First-principles data

| compound | symmetry | theory | result |
|---|---|---|---|
| Ni$_2$Ta | Fd$\bar{3}$m | DFT (PBEsol) | density of states within about 0.4 eV of the Fermi level 1.230 states/eV per atom; highest zone-centre vibration of the computed cell 408.2 cm⁻¹ |
| VW$_3$Hf$_2$C$_6$ | P3m1 | SG4 | density of states within about 0.4 eV of the Fermi level 0.398 states/eV per atom |
| Ir$_5$Mn | P2/m | rev-vdW-DF2 | density of states within about 0.4 eV of the Fermi level 0.953 states/eV per atom; spin polarisation near the Fermi level 18.70 %; largest spin moment on one atom 2.471 μB |
| La$_6$N$_4$SeS | C2/m | DFT (PBEsol) | density of states within about 0.4 eV of the Fermi level 0.250 states/eV per atom |